Computed values

Cu$_{2}$O (copper(I) oxide) (space group Pn$\bar{3}$m, cubic)
functional: HSE06
strongest infrared line in HSE06: 626 cm⁻¹
strength of the strongest infrared line in HSE06: 590 km/mol per formula unit
strength per volume of all the infrared lines in HSE06: 15.33 km/mol per Å³
share of the strongest infrared line in the strength of all, in HSE06: 98 %
highest vibration at Γ, without the longitudinal shift, in HSE06: 626 cm⁻¹
expt.: highest zone-centre phonon 79 meV, or 637 cm⁻¹ (Γ4- (Γ15-) mode)

NiCuO$_{2}$ (space group I4$_{1}$/amd, tetragonal)
functional: HSE06
strongest infrared line in HSE06: 455 cm⁻¹
strength of the strongest infrared line in HSE06: 1542 km/mol per formula unit
strength per volume of all the infrared lines in HSE06: 55.67 km/mol per Å³
share of the strongest infrared line in the strength of all, in HSE06: 73 %
highest vibration at Γ, without the longitudinal shift, in HSE06: 596 cm⁻¹